Task: estimate the optB88-vdW//rev-vdW-DF2 result for acac* + NH₃* → Hacac* + NH₂* on Ir(100) (Hacac: acetylacetone (enol), acac: acetylacetonate) (remark: the same calculation in rev-vdW-DF2 missed its lab check).
Answer: ETS − EIS, with the reactants adsorbed separately as the initial state 0.97 eV

Q: What does optB88-vdW//rev-vdW-DF2 give for the reaction HCl* + O* → OH* + Cl* on Ru(0001) precovered with 9.8 O per nm² (1.02 nm² cell) (remark: the same calculation in rev-vdW-DF2 missed its lab check on clean surfaces' barriers)?
A: The ETS − EIS, with the reactants adsorbed separately as the initial state is 0.08 eV and the reverse barrier height, Eb,rev, from products at infinite separation on the surface is 0.73 eV.

Task: estimate the optB88-vdW//rev-vdW-DF2 result for *NH₃ + *O → *NH₂ + *OH on Rh(100) (remark: the same calculation in rev-vdW-DF2 missed its lab check; the barrier may be too low, as DFT didn't follow the whole path).
Answer: ETS − EIS, with the reactants adsorbed separately as the initial state 0.51 eV

Q: What does optB88-vdW//rev-vdW-DF2 give for the reaction Mo((CH3)3CN)2(N(CH3)2)2* + O* → Mo((CH3)3CN)2(CH3NCH2)(N(CH3)2)* + OH* on Mo(321) precovered with 7.8 O per nm² (1.67 nm² cell) (remark: the same calculation in rev-vdW-DF2 missed its lab check on clean surfaces' barriers; the layer rearranges into a higher form than its reference, and a lower one may exist; it may split as it lands)?
A: The ETS − EIS, with the reactants adsorbed separately as the initial state is 1.99 eV.